Calculated properties

r²SCAN predicts that orthorhombic HgZn₂O₃ (Fdd2) has an average Bader volume of Hg of 20.3 Å3, an average Bader volume of Zn of 10.6 Å3 and an average Bader volume of O of 13.0 Å3.
r²SCAN gives Nb₂CuC MAX phase an average Bader volume of Nb of 13.5 Å3, an average Bader volume of Cu of 17.7 Å3 and an average Bader volume of C of 11.1 Å3.
r²SCAN gives orthorhombic ThZr₂Sn (Cmcm) an average Bader volume of Th of 28.9 Å3, an average Bader volume of Zr of 21.5 Å3 and an average Bader volume of Sn of 34.5 Å3.
r²SCAN predicts that monoclinic Sr₃Mg₂Ag₄ (C2/m) has an average Bader volume of Sr of 23.1 Å3, an average Bader volume of Mg of 14.2 Å3 and an average Bader volume of Ag of 38.6 Å3.
r²SCAN+rVV10 gives cubic Y₂MnSe₄ (Fd3̄m) an average Bader volume of Y of 15.0 Å3, an average Bader volume of Mn of 16.1 Å3 and an average Bader volume of Se of 36.4 Å3.
r²SCAN gives hexagonal Ti₆GaSb₂ (P6̄2m) an average Bader volume of Ti of 13.1 Å3, an average Bader volume of Ga of 23.2 Å3 and an average Bader volume of Sb of 30.3 Å3.
r²SCAN gives cubic TaCoCuGa (F4̄3m) an average Bader volume of Ta of 13.9 Å3, an average Bader volume of Co of 13.6 Å3, an average Bader volume of Cu of 12.2 Å3 and an average Bader volume of Ga of 13.2 Å3.
r²SCAN+rVV10 gives Cs3BaPb2Br9 (P-3m1) an average Bader volume of Cs of 44.1 Å3, an average Bader volume of Ba of 27.7 Å3, an average Bader volume of Pb of 23.9 Å3 and an average Bader volume of Br of 44.8 Å3.
r²SCAN gives tetragonal Fr₃ZnH₅ (I4/mcm) an average Bader volume of Fr of 43.3 Å3, an average Bader volume of Zn of 17.3 Å3 and an average Bader volume of H of 14.7 Å3.
r²SCAN+U gives monoclinic LiCe₂TiO₆ (P2₁/c) an average Bader volume of Li of 3.0 Å3, an average Bader volume of Ce of 15.9 Å3, an average Bader volume of Ti of 6.6 Å3 and an average Bader volume of O of 12.8 Å3.
r²SCAN+rVV10 predicts that monoclinic TlIrBr₆ (C2/m) has an average Bader volume of Tl of 22.4 Å3, an average Bader volume of Ir of 16.1 Å3 and an average Bader volume of Br of 34.6 Å3.
r²SCAN gives monoclinic CrNi₂Pt₈ (C2/m) an average Bader volume of Cr of 9.4 Å3, an average Bader volume of Ni of 10.0 Å3 and an average Bader volume of Pt of 16.2 Å3.